First-principles data

* orthorhombic ordered MoS₁.₅Se₀.₅ (No. 25), (010) in-plane biaxial strain of +2.4%: PBE+D3(BJ) electron effective mass m* 0.60 m₀
* rhombohedral GeSi₂N₄ (No. 160), +2.4% strain along the [1-100] axis, no transverse cell relaxation: GFN1-xTB (tight binding) electron effective mass m* 0.47 m₀
* tetragonal V₂LaLiO₇ (No. 119), +1% axial strain in the [110] direction: PBEsol+U electron effective mass m* 0.51 m₀
* Sc2Ge2Se5 (P-3m1): LDA (VWN) electron effective mass m* 0.22 m₀
* WTeMo2O12 (Cm), -1.5% biaxial strain in the (001) plane: DFT-PBEsol electron effective mass m* 0.84 m₀
* orthorhombic ordered Cd₀.₅Mg₀.₅S₀.₅Se₀.₅ (No. 25): DFT-PBEsol electron effective mass m* 0.16 m₀
* LiAuRe2O8 (I-4): PBE+U electron effective mass m* 0.77 m₀
* trigonal ordered W₀.₅Mo₀.₅Te₂ (No. 164), (0001) in-plane biaxial strain of -0.8%: GLLB-SC electron effective mass m* 0.48 m₀